crystal; symmetry; method; remark; result
Ba3PCl3; Pm-3m; r²SCAN; -; "orientationally averaged effective hole mass (harmonic average) 0.404 m₀; G_VRH 17.90 GPa; Young's modulus (Voigt–Reuss–Hill average) 45.12 GPa; elastic stiffness constant C11 75.13 GPa; elastic stiffness constant C12 9.49 GPa"
SnAlRe; #107; PBEsol; doubtful: the gap is so narrow that the bands may be inverted; orientationally averaged effective hole mass (harmonic average) 0.635 m₀
Te3SeO8; #6; SCAN+rVV10; -; orientationally averaged effective hole mass (harmonic average) 1.465 m₀
Mg5Cd3C4; P-43m; HISS; -; "orientationally averaged effective hole mass (harmonic average) 0.470 m₀; G_VRH 53.58 GPa; Young's modulus (Voigt–Reuss–Hill average) 137.7 GPa; highest Γ-point phonon frequency of the simulation cell 516.8 1/cm; Poisson's ratio ν_H in the Hill approximation 0.285; longitudinal sound speed in the polycrystalline material 5.976 km/s"
In2SSe2; #8; r²SCAN; -; orientationally averaged effective hole mass (harmonic average) 0.991 m₀
Zr3S3Se2Te; R3; r²SCAN+D3(BJ); -; orientationally averaged effective hole mass (harmonic average) 0.293 m₀
AlInO3; #160; WC; doubtful; orientationally averaged effective hole mass (harmonic average) 1.492 m₀
GaLiS2; #115; TM; doubtful; orientationally averaged effective hole mass (harmonic average) 0.675 m₀
MgHg2S3; Cmc21; optB86b-vdW; -; orientationally averaged effective hole mass (harmonic average) 0.309 m₀
AgTl2TaO4; Cm; LDA; -; orientationally averaged effective hole mass (harmonic average) 1.782 m₀
ScLaSe2O2; #41; HSE06; doubtful; orientationally averaged effective hole mass (harmonic average) 0.471 m₀
BaHfAs2O8; C2/m; mBJ; doubtful; orientationally averaged effective hole mass (harmonic average) 6.223 m₀
Zn2Mg2Se3Te; #5; PBEsol; -; "orientationally averaged effective hole mass (harmonic average) 0.333 m₀; G_VRH 19.00 GPa; Young's modulus (Voigt–Reuss–Hill average) 50.76 GPa; Poisson's ratio ν_H in the Hill approximation 0.336; longitudinal sound speed in the polycrystalline material 4.184 km/s"
BiCa2SbO6; #12; PBEsol; doubtful; orientationally averaged effective hole mass (harmonic average) 1.283 m₀
ZrNiF6; #148; HSE06; doubtful; orientationally averaged effective hole mass (harmonic average) 8.100 m₀
BiInCl6; #149; mBJ; -; orientationally averaged effective hole mass (harmonic average) 2.901 m₀
CdLiKO2; #156; PBEsol; -; "orientationally averaged effective hole mass (harmonic average) 0.928 m₀; G_VRH 32.91 GPa; Young's modulus (Voigt–Reuss–Hill average) 84.23 GPa; elastic stiffness constant C11 100.6 GPa; elastic stiffness constant C12 39.38 GPa"
Mg4CdO5; #119; LDA; doubtful; orientationally averaged effective hole mass (harmonic average) 1.443 m₀
Al4Ga3N7; #160; PBEsol; -; "orientationally averaged effective hole mass (harmonic average) 0.659 m₀; G_VRH 112.3 GPa; Young's modulus (Voigt–Reuss–Hill average) 282.9 GPa; elastic stiffness constant C11 382.8 GPa; elastic stiffness constant C12 119.5 GPa"
Al3AsSb2; #44; r²SCAN; -; orientationally averaged effective hole mass (harmonic average) 0.225 m₀
NbCu3S3Se; #160; PBEsol; -; "orientationally averaged effective hole mass (harmonic average) 0.674 m₀; G_VRH 28.02 GPa; Young's modulus (Voigt–Reuss–Hill average) 69.55 GPa; elastic stiffness constant C11 78.17 GPa; elastic stiffness constant C12 22.65 GPa"
Hg2ZnO3; #9; TM; -; orientationally averaged effective hole mass (harmonic average) 1.526 m₀
Ba3SrCl8; Pm-3m; PBEsol; -; "orientationally averaged effective hole mass (harmonic average) 1.110 m₀; G_VRH 13.42 GPa; Young's modulus (Voigt–Reuss–Hill average) 35.65 GPa; highest Γ-point phonon frequency of the simulation cell 196.7 1/cm; mixing enthalpy with respect to Fm-3m SrCl2 and Fm-3m BaCl2 4.812 meV/atom; Poisson's ratio ν_H in the Hill approximation 0.329"
K2RbErI6; R3; PBEsol; doubtful: the gap is so narrow that the bands may be inverted; orientationally averaged effective hole mass (harmonic average) 1.395 m₀
Al3Ga2P3As2; #160; optB88-vdW; -; orientationally averaged effective hole mass (harmonic average) 0.242 m₀
Mo2CuYO8; #2; AM05; -; orientationally averaged effective hole mass (harmonic average) 2.110 m₀
HHgCl3; #2; rVV10; doubtful; orientationally averaged effective hole mass (harmonic average) 1.701 m₀
Na2Mg2AsSb; P4mm; optPBE-vdW; -; "orientationally averaged effective hole mass (harmonic average) 0.455 m₀; G_VRH 18.40 GPa; Young's modulus (Voigt–Reuss–Hill average) 46.01 GPa; elastic stiffness constant C11 69.59 GPa; elastic stiffness constant C12 6.09 GPa"
Pb3SnO6; #146; HLE17; -; orientationally averaged effective hole mass (harmonic average) 1.410 m₀
TaAgF6; #166; r²SCAN; doubtful; orientationally averaged effective hole mass (harmonic average) 4.253 m₀
Rb2SBr6; #225; r²SCAN; doubtful; orientationally averaged effective hole mass (harmonic average) 1.107 m₀
Cd5S4Te; #160; r²SCAN; doubtful: the gap is so narrow that the bands may be inverted; orientationally averaged effective hole mass (harmonic average) 0.276 m₀